harmonic transition-state theory on RPBE//rev-vdW-DF2 gives the reaction Ru(C6H6)(tmm)* → Ru(CH2C(CH)CH2)(C6H6)* + H* on Ru(0001) precovered with 12.6 O per nm² (1.59 nm² cell, tmm: trimethylenemethane) (remark: includes a transfer of charge that depends on the cell, and is probably overstated; the barrier may be too low, as DFT didn't follow the whole path) a log10 kf(200 °C) in s⁻¹ of -13.2, a log10 kf(300 °C) in s⁻¹ of -9.0 and a log10 kf(400 °C) in s⁻¹ of -6.0. harmonic transition-state theory on rev-vdW-DF2 gives Si(CH3)2(OC(CH3)(CHC(CH3)(O)))* → Si(CH3)(OC(CH3)(CHC(CH3)(O)))* + CH3* on the Mo(110) surface (remark: this method missed its lab check on barriers) a log10 kf(200 °C) in s⁻¹ of 8.3, a log10 kf(300 °C) in s⁻¹ of 9.1, a log10 kf(400 °C) in s⁻¹ of 9.7 and a log10 of the reverse rate coefficient in s⁻¹ per surface site at 300 °C, for unit coverages of the reacting species of 4.9.